Computed values

crystal  system  method  remark  result
w-Ga0.75Sc0.25N with 12.5% O on the anion sublattice and 4.17% compensating vacancies on the cation sublattice  stress-free, one quasi-random Ga34Sc12N42O6 cell, lowest unconstrained path found for polarization reversal in 48 formula units  GGA-PBEsol  not checked against measurements  polarization reversal barrier 76.5 meV per formula unit
F at the coincidence interface of Rh(111) with two sheets of graphene  most stable site, one solute atom per 0.81 nm², matched at 13:16 surface cells, rotated by 13.9°, graphene strained by -1.6% and -1.6%  r2SCAN+rVV10  an idealized interface, with no sites tried inside the graphene  shortest F-Rh distance from the solute 2.15 Å; shortest F-C distance from the solute 2.33 Å; Bader charge on the F solute atom -0.67 e; Voronoi polyhedral volume of the F solute atom 13.8 Å3
electron-impact dissociative attachment of MoF4Cl gas forming MoF3Cl and F⁻  -  CCSD(T)//ωB97X-D3(BJ)  not checked against measurements; some of this molecule's thresholds have a large triples correction  thermochemical threshold at 0 K 0.54 eV
hydroxylated monoclinic HfO2(-111) surface (2.3 terminal OH/nm², 2.3 bridging OH/nm²)  Cl atom (bonded to Si, and to Hf of the surface; Cl-Si 2.14 Å, Cl-surface Hf 2.99 Å) of intact adsorbed SiCl4, coverage 0.76 per nm²  r2SCAN on r2SCAN+rVV10 geometries  at best metastable, as a reacted form is lower  ground-state partial charge on Cl from Bader analysis -0.72 e; QTAIM charge of Cl in the presence of the core hole, including the hole's charge -0.01 e; Bader electron gain ΔN of the adsorbate in response to core ionization (overestimates the transferred charge) 0.15
hydroxyl-terminated α-Al2O3(0001) (15.3 μ-OH/nm²)  band of the O-H stretch of hydrogen-bonded OH bonded to two Al (the higher in wavenumber of 2 such; 2 modes per cell) at the reacting site after the step O-H* + O-MoF5* → (O)2MoF4* + HF (earlier: MoF6 binds at O-H and loses F as HF), 1.4 nm² cell  rev-vdW-DF2  the product may have lower forms  mean internuclear distance r of the bonds taking part in the stretch 0.981 Å
the reaction MoCl5(g) + 5/2 CH3CH2OH(g) → Mo(s) + 5/2 CH3CHO(g) + 5 HCl(g)  -  CCSD(T) with measured sublimation enthalpies  -  reaction enthalpy ΔH at T = 298 K 0.84 eV
tetragonal P4mm KNbO3(001) ferroelectric capacitor with Al(001) electrodes under short-circuit boundary conditions  17 cation planes thick, ending in NbO2, fcc Al strained to fit the film, abrupt single-domain model  LDA on r2SCAN+rVV10 geometries  the same calculation in HSE06 missed its lab check; sensitive to the k-mesh; carriers spilled into the film in r2SCAN+rVV10, so barriers and fields reflect a pinned band edge, not the interface  electron Schottky barrier height with polarization pointing away from the interface -0.39 eV; φBn at the interface where P points from the film into the electrode -0.36 eV; φBp at the interface where P points from the electrode into the film 1.91 eV; Φp (P pointing toward the interface) 1.88 eV
Mg/Ta co-substituted wurtzite AlN with cation-site fractions of 25% Mg and 12.5% Ta  (0001) film at +3% biaxial strain, one quasi-random Al30Mg12Ta6N48 cell, single domain  r2SCAN+rVV10  not checked against measurements; functionals disagree widely  piezoelectric stress coefficient e33 3.35 C/m²